zinc gallium selenide Zn3Ga2Se6 in R3, No. 146, +2% isotropic strain within the (10-10) plane | LDA (VWN) | electron effective mass m*: 0.11 m_e